Simulation summary

Calculations on a (1 0 0)-oriented antiperovskite Mn3ZnN surface with r²SCAN (remark: on the MnZn side of (100), N next to Mn, H to Mn and Zn) yield an activation barrier Ea for NH3(ads) dissociation calculated with the r2SCAN functional of 1.45 eV, an energy barrier for dissociating gaseous NH3 on the surface (r²SCAN) of 0.55 eV and a r2SCAN TS energy for NH3 dissociation relative to the gas-phase molecule and clean surface of 0.553 eV. With GGA-PBEsol, we obtain for the (10-17) surface of PtB (R-3m) a vacuum work function of 4.37 eV. With r2SCAN+U, we obtain for Ni3V2O8 (Cmce) (remark: the magnetic order is undecided) a total magnetic moment per atom of 0.15 μ_B/atom. Calculations on tetragonal Li2MgZrO4 (I-4m2, tetragonal) with HSE yield a calculated VBM–CBM gap of 4.71 eV. Calculations on rhombohedral Sc7Al8WF48 (R-3, rhombohedral) with r²SCAN yield a D_calc of 3.18 g/cc, a formation energy with respect to competing phases of 25 meV atom⁻¹ and a cohesive energy of the solid of 5.61 eV atom⁻¹. Calculations on a (1 0 1)-oriented orthorhombic ZrMnSi surface (Pnma, orthorhombic) with r²SCAN yield a vacuum work function of 3.57 eV. With r²SCAN, we obtain for a (12-32)-oriented rhombohedral Ta2V3Mn surface (R-3m, rhombohedral) (spin-unpolarized) a vacuum work function of 3.91 eV. Calculations on marcasite FeTe2 (Pnnm) with HSE yield a calculated Eg^dir of 1.46 eV. With HSE, we obtain for monoclinic Ca2CrNbO6 (P2_1/c, monoclinic) a calculated Eg^dir of 3.77 eV and a calculated Eg^SOC of 3.63 eV. Calculations on the (011) surface of MnP-type IrSi (Pnma) with r²SCAN yield a γ_surf of 1.68 J/m^2. Calculations on Cd2ZnSe3 (Cc) with r2SCAN+rVV10 yield a heat of formation of -0.76 eV atom⁻¹. Calculations on the (311) surface of sulvanite Cu3NbSe4 (P-43m) with r²SCAN (remark: may be polar) yield a γ_surf of 0.61 J/m^2. With r²SCAN, we obtain for LaAuO (P4/nmm) a compression modulus of 79 GPa. With r2SCAN+rVV10, we obtain for tetragonal Ca2SeS (P-4m2, tetragonal) a compression modulus of 39 GPa. Calculations on interstitial O in Zr3Ti (Pm-3m) with r²SCAN yield a binding energy Eb of one inserted O atom of 6.00 eV, a relaxation volume of one O interstitial of 2.3 Å^3 and a ΔM_tot of the cell on adding one O atom of 0.00 μ_B. Calculations on ZrCu2Si2 (I4/mmm) with r²SCAN yield a compression modulus of 155 GPa. Calculations on orthorhombic Bi3InO6 (Cmc2_1, orthorhombic) with HSE yield a calculated Eg^dir of 3.16 eV and a calculated Eg^SOC of 2.75 eV. With r²SCAN, we obtain for the (10-11) surface of NaY18Cu5Si6S42 (R3) (remark: perhaps lowered by a distortion) a γ_surf of 0.73 J/m^2. Calculations on the (110) surface of orthorhombic ZnGeN2 (Pna21) with r2SCAN+rVV10 yield an E_vac − E_VBM of 5.11 eV. With r²SCAN, we obtain for TiCo4Ge3 (P4/mmm) a compression modulus of 185 GPa. With r2SCAN+rVV10, we obtain for orthorhombic ZrSn2 (Fddd, orthorhombic) a total magnetic moment per atom of 0.00 μ_B/atom. Calculations on LiMn2Al8 (Pbam) with r²SCAN yield a volume of 16.4 Å^3/atom. With r2SCAN+rVV10, we obtain for tetragonal MgCdZn2S4 (I-42m, tetragonal) an electron DOS mass of 0.22 m_e, a hole density-of-states effective mass of 2.30 m_e, a minimum energy separation to the next conduction band for states near the CBM of 1.16 eV, an electron effective mass in the lightest direction of 0.22 m_e, an electron effective mass in the heaviest direction of 0.23 m_e and a splitting between the spin-up and spin-down conduction band minima of 0.00 eV. With r²SCAN, we obtain for a neutral Ca monovacancy in orthorhombic Ca3Pt2Bi3 (Cmcm, orthorhombic) (at the Ca-rich extreme) a defect formation enthalpy ΔHf of 2.45 eV. With r²SCAN, we obtain for a (10-14)-oriented calcite LuBO3 surface (R-3c, rhombohedral) an E_vac − E_VBM of 6.52 eV. Calculations on tetragonal NaInTe2 (I4/mcm, tetragonal) with r2SCANh yield a heat of formation of -0.78 eV atom⁻¹. With r²SCAN, we obtain for a (01-12)-oriented rhombohedral Li2Ga3SbO8 surface (R-3m, rhombohedral) an E_vac − E_VBM of 6.12 eV. With RPBE, we obtain for the (11-22) surface of Nb5Si3N (P63/mcm) a DFT-RPBE adsorption energy E_ads of O of -1.59 eV. With r²SCAN, we obtain for Mg2ZrIn3 (Cmmm) a total magnetic moment per atom of 0.00 μ_B/atom. Calculations on zircon-type ScAsO4 with r²SCAN yield a hole polaron level above the VBM of 2.04 eV and a self-trapping energy EST of a hole of 0.542 eV. With r2SCAN, from the Fermi surface, we obtain for tetragonal La3MgAl2 (P4/mmm, tetragonal) an average plasma frequency ωp of 2.71 eV. Calculations on rhombohedral Li6AuSn (R-3m, rhombohedral) with r2SCAN+rVV10 (remark: 68% if the elements aren't told apart) yield a proportion of the equilibrium particle surface occupied by the dominant facet type of 55 %.